First-principles data

Formula; System; Theory; Remark; Mean bond length of O bound to 2 cations (at the surface) [Å]; Mean Bader charge of O bound to 2 cations (at the surface) [e]; Mean bond length of O bound to 3 cations (at the surface) [Å]; Mean Bader charge of O bound to 3 cations (at the surface) [e]; Mean bond length of OH bound to 2 cations (at the surface) [Å]; Mean Bader charge of OH bound to 2 cations (at the surface) [e]
c-HfO2 (100) slab in vacuum (Fm-3m, 6 cation layers); with 1 H2O taken up on each face per 25 Å² cell; r2SCAN+rVV10; "not checked against measurements; the film left that phase as it relaxed, and what it became depends on the search"; 2.00; -1.28; 2.12; -1.34; 2.15; -0.67